Computed values

HSE06 run on L10 titanium monoaluminide finished: calculated band gap = 0.00 eV [experiment: TiAl (phase not stated): band gap = 0 eV (metallic, no gap)]
r2SCAN+SOC run on Zr2Ti2IrCu (space group P4/mmm), superlattice with a 1 + 1 repeat finished: calculated band gap = 0.00 eV
r2SCAN run on BiSbTe2Se2 (space group Cm), superlattice with a 1 + 1 repeat finished: calculated band gap = 0.93 eV
PBEsol run on CuPdAu2Ni2Sn4 (space group P3m1), 2 + 2 superlattice finished: calculated band gap = 0.00 eV
PBEsol run on cubic zinc(II) selenide finished: calculated band gap = 1.24 eV [experiment: band gap = 2.7 eV (p-type)]
HSE06 run on Rb2HfF4Br2 (space group C2/m) finished: calculated band gap = 6.26 eV
r2SCAN run on ordered V3Al0.5Ga0.5 (space group Pm-3), superlattice with a 1 + 1 repeat finished: calculated band gap = 0.00 eV
M08-SO run on Sr6SeTeS4 (space group C2) finished: calculated band gap = 4.63 eV
r2SCAN run on MnCu (space group Pmma), superlattice with a 2 + 2 repeat finished: calculated band gap = 0.00 eV
M08-SO run on ordered Hg0.5Cd0.5Se (space group I-42d) finished: calculated band gap = 2.01 eV
r2SCAN run on CoNiGa2 (space group P4/mmm), superlattice with a 1 + 1 repeat finished: calculated band gap = 0.00 eV
WC run on LiMgYAg (space group F-43m), superlattice with a 1 + 1 repeat finished: calculated band gap = 0.00 eV
LDA run on PbAt2, sheet, parallel-stacked bilayer with At directly above non-interfacial At finished: calculated band gap = 1.74 eV
HSE06 run on KAu2P (space group I-42d) (remark: doubtful) finished: calculated band gap = 1.46 eV
evGW0@PBEsol run on BeMgCdSSe2 (space group Pmn21), superlattice with a 2 + 2 repeat finished: calculated band gap = 2.95 eV
HSE06 run on stannous oxide (SnO) (space group Pmn21) finished: calculated band gap = 2.07 eV [experiment: SnO (P4/nmm): band gap = 0.7 eV (indirect, optical absorption)]